gaseous CrO2Et2 (name: diethyldioxochromium) was studied in PBE0-D3(BJ)//ωB97X-D3(BJ) (remark: not checked against measurements), where its adiabatic ionization energy (the cation is rearranged) equals 7.66 eV, its vertical electron affinity equals 1.99 eV, its adiabatic electron affinity equals 2.55 eV and its anion vertical detachment energy equals 2.97 eV. the reaction Al(CH3CH(CH2)CH3)(Me-amd)* → Al(Me-amd)* + CH3CH(CH2)CH3* on Al/Cu-terminated η2-CuAl(001) (axes b < c < a) (Me-amd: N,N'-dimethylacetamidinate) was studied in optB88-vdW//rev-vdW-DF2 (remark: this method puts whole depositions too far uphill), where its reaction energy (each species adsorbed separately) equals 0.60 eV. NbF5 on Si-terminated NbSi2(10-12) with 13.7 preadsorbed Si atoms per nm² (surface cell area 1.53 nm²) was studied in RPBE//rev-vdW-DF2 (remark: the same calculation in rev-vdW-DF2 missed its lab check on clean surfaces; a ligand has nearly left the adsorbed molecule; the layer has a lower arrangement that the search missed), where its adsorption energy (negative if bound) equals -0.21 eV and its change in adsorption energy from the clean surface (positive if weaker) equals -0.88 eV. a nitrogen dangling bond with two Si neighbours and one Ga neighbour plus an added H atom, near the interface of Si3N4 grown on the polar faces of Al0.25Ga0.75N (1.1 Å on the a-Si3N4 side of interface 1, Al0.25Ga0.75N(0001) metal face) was studied in DFT (r2SCAN) (remark: one site in one model; a lower structure may be missing; not checked against measurements), where its binding energy (positive if bound) relative to a free H atom (charge 0 before and after) equals 4.03 eV, its binding energy (positive if bound) relative to a free H atom (Fermi level at mid-gap of Al0.25Ga0.75N) equals 3.92 eV and its binding energy (positive if bound) relative to a free H atom (Fermi level at the CBM of Al0.25Ga0.75N) equals 2.47 eV. Within rev-vdW-DF2, the reaction 3 MoO2Cl2(g) + 2 (CH3)2NNH2(g) → Mo(s) + 2 MoOCl3(g) + 4 CO(g) + 8 H2(g) + 2 N2(g) (remark: this method missed its lab check, putting depositions too far uphill) is found to have an electronic reaction energy of 8.27 eV, a reaction free energy with each gas at 1 bar (200 °C) of -0.95 eV, a reaction free energy with each gas at 1 bar (300 °C) of -2.47 eV and a reaction free energy with each gas at 1 bar (400 °C) of -4.01 eV. Rh migration by the vacancy mechanism in TaN (P-6m2) (on N's site, paired with a vacancy of N, rich limits set by the pure elements or spontaneous vacancies, ignoring other compounds) was studied in PBEsol on r2SCAN geometries (remark: the same calculation in r2SCAN missed its lab check; diffusion in real samples may be far faster), where its activation energy of diffusion with equilibrium vacancies (Ta-rich) equals 5.13 eV and its activation energy of diffusion with equilibrium vacancies (N-rich) equals 7.79 eV. Within DD-r2SCAN + one-dimensional multiphonon theory with HSE06 coupling, In on Ge's site next to In on Ge's site in diamond-cubic Ge (Fd-3m) (net spin 1 μB at charge -1 and 0 μB at charge -2) (remark: the pair isn't bound at some charges; such values missed their lab check badly, and real capture can be far faster) is found to have a direct multiphonon capture cross-section at 300 K (electron capture at charge -1) of 4.9e-17 cm². interstitial Pd in amorphous Ru46W28N26 (starting positions at the largest voids, after relaxation, mean over sites) was studied in DFT (r2SCAN) (remark: a learned potential made the glass), where its Bader charge of Pd (at the easiest hop's saddle) equals -0.20 e, its Bader volume of Pd (at the easiest hop's saddle) equals 16.9 Å³, its magnetic moment of Pd (at the easiest hop's saddle) equals 0 μB and its distance from Pd to its nearest atom (at the easiest hop's saddle) equals 2.35 Å. Within r2SCAN + harmonic transition-state theory, interstitial fluorine (F_i) diffusion in cubic N1 W1 (Pm-3m) (lowest-energy state has F occupying a N site with that N displaced, F2 partial pressure 1 bar, assuming dilute solution and no compound) (remark: not checked against measurements; the lowest interstitial has a host atom off its site, which may take a high barrier to reach; in the undisturbed crystal it would dissolve less, bind to vacancies much more strongly and perhaps move faster; a lower path may have been missed; reaching this path from the most stable site may cost more; beyond the dilute limit, so only a formal value) is found to have a log10 of the permeability in atoms/(m s) (800 °C) of 1.6. Within HSE06 on r2SCAN geometries, a Ga atom (bonded to 4 O; 3.48 Å from the defect) at an O vacancy (charge +2; the missing O was bonded to 1 In, 2 Ga and 1 Zn; nearest metals Zn at 2.4 Å, Ga at 2.5 Å, In at 2.8 Å, Ga at 2.9 Å and Ga at 3.5 Å) in In-Ga-Zn oxide (amorphous, 3:2:1 metal atomic ratio) (remark: such values missed their lab check; a learned potential made the glass) is found to have a quadrupole coupling C_Q of ⁷¹Ga of 3.7 MHz. An O atom (bonded to 3 Ga at 1.86 to 1.91 Å) (the lower in coupling of 2 such) in amorphous InGaO_x (In/Ga = 1/5) (defect-free quenched configuration #8) was studied in DFT (r2SCAN) (remark: such values missed their lab check; a learned potential made the glass), where its quadrupole coupling C_Q of ¹⁷O equals 5.13 MHz and its field-gradient asymmetry η equals 0.06. Within ωB97M-V//ωB97X-D3(BJ), the gas-phase dissociation Pd(OH)(Me-amd) → Pd(Me-amd) + OH (Me-amd: N,N'-dimethylacetamidinato) (remark: not checked against measurements) is found to have a bond dissociation energy at 0 K of 2.85 eV.